Simulation summary

Compound  Space group  Method  Result
CaPaAsO2  I4mm  r²SCAN  field gradient Vzz (Ca) 0.50 ×10²¹ V/m²; field gradient's asymmetry (Ca) 0.00; quadrupole coupling size (Ca) 0.496 MHz; highest NQR line (Ca) 0.106 MHz; field gradient Vzz (As) -3.76 ×10²¹ V/m²; field gradient's asymmetry (As) 0.00
Cu6 Sb5 Sr2  I4/mmm, tetragonal  r²SCAN  field gradient Vzz (Sr) 0.15 ×10²¹ V/m²; field gradient's asymmetry (Sr) 0.00; quadrupole coupling size (Sr) 1.09 MHz; highest NQR line (Sr) 0.182 MHz
BaMgInGe2  I-4m2  r²SCAN  field gradient Vzz (Ba) 5.30 ×10²¹ V/m²; field gradient's asymmetry (Ba) 0.00; quadrupole coupling size (Ba) 30.2 MHz; highest NQR line (Ba) 15.1 MHz; field gradient Vzz (Mg) -0.27 ×10²¹ V/m²; field gradient's asymmetry (Mg) 0.00
NdCuOSe  P4/nmm  r²SCAN  field gradient Vzz (Cu) -0.176 ×10²¹ V/m²; field gradient's asymmetry (Cu) 0.00; quadrupole coupling size (Cu) 0.934 MHz; highest NQR line (Cu) 0.467 MHz; field gradient Vzz (O) 0.88 ×10²¹ V/m²; field gradient's asymmetry (O) 0.00
BaIn2Te2S2  Cccm  r2SCAN+rVV10  field gradient Vzz (Ba) 4.25 ×10²¹ V/m²; field gradient's asymmetry (Ba) 0.64; quadrupole coupling size (Ba) 24.2 MHz; highest NQR line (Ba) 12.9 MHz; field gradient Vzz (In) -6.90 ×10²¹ V/m²; field gradient's asymmetry (In) 0.06
Am4 O9 Y1  Imm2, orthorhombic  r²SCAN  field gradient Vzz (Y) 9.00 ×10²¹ V/m²; field gradient's asymmetry (Y) 0.76
Cr3 Mo2 W1  Cmmm, orthorhombic  r²SCAN  field gradient Vzz (W) -1.61 ×10²¹ V/m²; field gradient's asymmetry (W) 0.27; field gradient Vzz (Mo) 0.32 ×10²¹ V/m²; field gradient's asymmetry (Mo) 0.23; quadrupole coupling size (Mo) 0.171 MHz; highest NQR line (Mo) 0.051 MHz
Ca1 Ga1 Ge1 Rh2  P4/nmm, tetragonal  r²SCAN  field gradient Vzz (Ca) 0.73 ×10²¹ V/m²; field gradient's asymmetry (Ca) 0.00; quadrupole coupling size (Ca) 0.722 MHz; highest NQR line (Ca) 0.155 MHz; field gradient Vzz (Ga) -1.27 ×10²¹ V/m²; field gradient's asymmetry (Ga) 0.00
La1 O1 Sb1 Zn1  P4/nmm, tetragonal  r²SCAN  field gradient Vzz (La) 12.0 ×10²¹ V/m²; field gradient's asymmetry (La) 0.00; quadrupole coupling size (La) 59.5 MHz; highest NQR line (La) 12.8 MHz; field gradient Vzz (Zn) -1.19 ×10²¹ V/m²; field gradient's asymmetry (Zn) 0.00
Ba1 Cu1 Sc1 Se2 Te1  Cmcm, orthorhombic  r2SCAN+rVV10  field gradient Vzz (Te) -5.53 ×10²¹ V/m²; field gradient's asymmetry (Te) 0.23; field gradient Vzz (Se) 6.92 ×10²¹ V/m²; field gradient's asymmetry (Se) 0.63
I4 Rb2 Se1  I4/mmm, tetragonal  r2SCAN+rVV10  field gradient Vzz (I) 58.3 ×10²¹ V/m²; field gradient's asymmetry (I) 0.03; quadrupole coupling size (I) 970 MHz; highest NQR line (I) 291 MHz
Au1 Sb1 Sn2  R3m, rhombohedral  r2SCAN+rVV10  field gradient Vzz (Sb) 12.9 ×10²¹ V/m²; field gradient's asymmetry (Sb) 0.00; quadrupole coupling size (Sb) 170 MHz; highest NQR line (Sb) 50.9 MHz